Computed values

wurtzite AlN [P63mc], Ca on Al's site next to Mg on Al's site, charge +1, spin 3/2, about Cs symmetry, nucleus: Al with 4 N at 1.86 to 1.89 Å, 1.86 Å from the atom with the most spin, mean of 2 alike; hybrid DFT (HSE06) (remark: a state with opposed spins is lower; the ground state is unsure); ²⁷Al quadrupolar coupling constant -3.68 MHz; asymmetry parameter of the electric-field-gradient (EFG) tensor 0.82; ∫(ρ↑ − ρ↓) dV over the atom's Voronoi cell -0.002 electrons; atomic s spin population ρs (PAW sphere) -0.003 electrons; site-projected net spin of p character (PAW sphere) -0.006 electrons; d-projected spin magnetization within the atom's PAW sphere 0.004 electrons